First-principles data

When HfTiO4 (Pc) (-0.75% uniaxial strain along [001]) is calculated with r2SCAN meta-GGA, the maximum first-shell Hf–neighbour separation r_max is 2.366 angstrom and the average Poisson strain is 0.199 %.
We ran r2SCAN meta-GGA on HfSiO4 (Fmmm) (-1.6% uniaxial strain along [010]) and found that its maximum first-shell Hf–neighbour separation r_max is 1.935 angstrom and its average Poisson strain is 0.641 %.
We ran r2SCAN meta-GGA on Hf6CN3 (Pm) (ε_biax = +1.5% in the (100) plane) and found that its maximum first-shell Hf–neighbour separation r_max is 2.320 angstrom and its (100) out-of-plane strain is -0.656 %.
When ordered Hf0.5Zr0.5O2 (Pc) (ε_biax = -3% in the (001) plane) is calculated with DFT (PBEsol), the maximum first-shell Hf–neighbour separation r_max is 2.169 angstrom and the (001) out-of-plane strain is 2.163 %.
We ran DFT (PBEsol) on SrHfNi4Si4 (C2/m) (ε_biax = +1.5% in the (010) plane) and found that its maximum first-shell Hf–neighbour separation r_max is 3.107 angstrom and its (010) out-of-plane strain is -1.294 %.
When Mg3Hf2O7 (Cmc2_1) (ε_biax = +3% in the (001) plane) is calculated with r2SCAN meta-GGA, the maximum first-shell Hf–neighbour separation r_max is 2.143 angstrom and the (001) out-of-plane strain is -1.854 %.
When Hf2ZrNbO8 (Amm2) is calculated with DFT (PBEsol), the maximum first-shell Hf–neighbour separation r_max is 2.397 angstrom.
When HfZr2O6 (Immm) (at 5 GPa) is calculated with DFT-LDA, the maximum first-shell Hf–neighbour separation r_max is 2.153 angstrom and the volume change is -1.729 %.
When CaHf2O5 (Cmcm) (ε_biax = +0.75% in the (001) plane) is calculated with r2SCAN meta-GGA, the maximum first-shell Hf–neighbour separation r_max is 2.297 angstrom and the (001) out-of-plane strain is -0.594 %.
We ran DFT (PBEsol) on HfTaMoSi6 (P2) (+3.6% biaxial strain in the (100) plane) and found that its maximum first-shell Hf–neighbour separation r_max is 2.889 angstrom and its (100) out-of-plane strain is -1.461 %.
We ran r2SCAN meta-GGA on KBiHf2O6 (Pmm2) (under uniaxial strain of -3% in the [010] direction) and found that its maximum first-shell Hf–neighbour separation r_max is 2.226 angstrom and its average Poisson strain is 0.906 %.